First-principles data

## In-Ga-Zn oxide (amorphous, 4:1:1 metal atomic ratio), O atom (neighbours Ga at 1.86 Å (which has 4 O), Zn at 2.12 Å (4 O), In at 2.16 Å (5 O), Zn at 2.18 Å (4 O); 2.54 Å from the defect) at an O vacancy (charge +2; the missing O was bonded to 1 In, 1 Ga and 2 Zn; nearest metals In at 2.3 Å, Zn at 2.4 Å, Zn at 2.5 Å, Ga at 3.1 Å and Zn at 3.2 Å), broadening = 1 eV, energy calibrated to expt. ZnO peak
r²SCAN with half a core hole results
remark: not checked against measurements; a learned potential made the glass; includes a lasting rearrangement of the glass
X-ray absorption cross section at the single peak of the oxygen K edge: 1.39 Mb

## gas-phase DEA reaction CHBr2 + e⁻ → CBr2⁻ + H
B2GP-PLYP-D3(BJ)//ωB97X-D3(BJ) results
remark: not checked against measurements
thermochemical reaction threshold ΔE(0 K): 1.79 eV